| compound | space group | system | theory | result | measured |
|---|---|---|---|---|---|
| trigonal Bi4 Sn1 Te4 | P-3m1, No. 164 | - | optB86b-vdW | volume per atom 34.2 Å^3/atom | - |
| tetragonal Li1 Mg2 Ni2 Sb2 | P-4m2, No. 115 | - | r2SCAN | total magnetic moment per atom 0.00 μB per atom | - |
| monoclinic Hg2O (mercurous oxide) | P21/m, No. 11 | temperature: 600, doping: 20 | r2SCAN | dual-sign Seebeck coefficient at 600 K 145 uV/K | - |
| rhombohedral O12 Rb2 Sr2 W3 | R-3m, No. 166 | - | r2SCAN | heat of formation -2.64 eV/atom | - |
| trigonal Ge1 O6 Sb2 | P312, No. 149 | non-spin-polarized | r2SCAN+rVV10 | density ρ 6.21 g cm⁻³; cohesive energy per atom 4.55 eV/atom | - |
| monoclinic As2 B1 Cu1 K2 | C2/m, No. 12 | - | HSE06 | theoretical smallest direct band-gap energy E_g,dir 1.92 eV | - |
| trigonal Ba2 C2 Os1 | P-3m1, No. 164 | - | PBE | heat of formation 0.04 eV/atom | - |
| tetragonal Ca2 Ge1 H2 | I4/mmm, No. 139 | - | r2SCAN+rVV10 | heat of formation -0.63 eV/atom | - |
| Cs2ZrCl6 | Fm-3m | - | r2SCAN+rVV10 | density ρ 3.45 g cm⁻³; cohesive energy per atom 4.11 eV/atom | density = 3.33 g/cm³ (cubic) |
| tetragonal Sb2 Si1 Ti5 | I4/mcm, No. 140 | - | r2SCAN+rVV10 | current spin polarisation (positive for majority spin) 0.0 %; root-mean-square Fermi speed ⟨v_F²⟩^(1/2) 2.20 10⁵ m/s; smallest unscreened plasma frequency for any polarisation direction 1.90 eV; resistivity × mean free path (ρλ) 20.1 10⁻¹⁶ Ω m²; (ρλ)_min (best transport axis) 12.7 10⁻¹⁶ Ω m²; resistivity times electron mean free path along the axis where the product is largest 28.4 10⁻¹⁶ Ω m² | - |
| monoclinic Ag5 Ba2 La1 S6 | C2/m, No. 12 | - | r2SCAN, averaged at 300 K | average hole effective mass 1.37 m_0 | - |
| orthorhombic LaI3 (lanthanum triiodide) | Cmcm, No. 63 | - | r2SCAN+D4 | volume per atom 40.0 Å^3/atom | - |
| cubic Al6 P1 Si1 | Fm-3m, No. 225 | - | r2SCAN | heat of formation 0.18 eV/atom | - |
| cubic H1 La3 Pb1 | Pm-3m, No. 221 | - | PBEsol with the coupling to phonons | Sommerfeld coefficient 39.78 mJ/(mol K²) | - |
| rhombohedral Br2 Ge3 Te2 | R-3m, No. 166 | - | r2SCAN+rVV10 | maximum eigenvalue of the hole effective-mass tensor 3.93 m_0; separation ΔE between the top valence band and the next lower band at the hole band edge 1.14 eV; minimum CB to CB+1 separation ΔE_min around the CBM 0.00 eV; minimum VB1–VB2 splitting over states near the VBM 0.75 eV; mean in-plane effective mass of electrons m_e* 0.29 m_0 | - |
| Mg2Co5SiB2 | P4/mbm | - | r2SCAN | G-modulus 131.8 GPa; tensile modulus 327 GPa | - |